r²SCAN+U run on GdVO3 [Pnma] finished: compliance coefficient S11 (0 K) = 5.24 1/TPa, compliance coefficient S22 (0 K) = 3.97 1/TPa, compliance coefficient S33 (0 K) = 5.23 1/TPa, compliance coefficient S12 (0 K) = -1.23 1/TPa, compliance coefficient S13 (0 K) = -2.31 1/TPa, compliance coefficient S23 (0 K) = -1.04 1/TPa